Crystal	Symmetry	Case	Method	Remark	Result
AgHfPd3Zr	Imm2	-	r2SCAN+SOC	-	calculated band-gap energy 0.00 eV
Hf3P4	I-43d	-	MS1	-	atomic volume 16.9 Å^3/atom
1T-NbTe2	-	-	DFT-PBEsol	-	electronic density of states near the Fermi level (within about 0.2 eV) 0.685 states/eV per atom; mean Fermi velocity ⟨vF⟩ 4.304 10⁵ m/s
W3MoSe2Te6	P3m1	+2.4% uniaxial strain along [1-100], other dimensions held	rVV10	without LO-TO splitting	highest phonon wavenumber at q = 0 (without LO–TO splitting) 273 1/cm
Co4Ni	Immm	(100)-plane biaxial strain: -1.2%	MEAM (force field)	without LO-TO splitting	highest phonon wavenumber at q = 0 (without LO–TO splitting) 330 1/cm
BeSe2Zn	P3m1	ε_[0001] = -4.5%, uniaxial	OFR2	-	calculated band-gap energy 2.69 eV
CuCN	P6mm	-	r2SCAN+D3(BJ)	doubtful: it relaxed to a cell whose proportions differ from the given one's by over 8%; without LO-TO splitting	highest phonon wavenumber at q = 0 (without LO–TO splitting) 2260 1/cm
IrGe2	I4/mcm	-	LAK	-	electronic density of states near the Fermi level (within about 0.2 eV) 0.325 states/eV per atom; energy relative to the Fm-3m phase 175.6 meV atom⁻¹